When interstitial H near the interface of pseudomorphic Si0.5Ge0.5 on Si(001) (8.1 Å into the Si0.5Ge0.5 from interface 1, bonded to 1 Ge + 1 Si at charge +1, bonded to 1 Si at charge -1) is calculated with TASK (remark: one site in one model; shallow levels aren't counted), the stable charge state q at EF = EV (Si0.5Ge0.5) is 1 e and the q (EF at Si0.5Ge0.5 CBM) is -1 e.

When a Ge dangling bond backed by two Si and one Ge near the interface of SiO2 on relaxed Si0.5Ge0.5(001) (0.9 Å into the Si0.5Ge0.5 from interface 1) is calculated with TASK (remark: one site in one model; shallow levels aren't counted), the stable charge state q at EF = EV (Si0.5Ge0.5) is 0.00 e and the q (EF at Si0.5Ge0.5 CBM) is -1 e.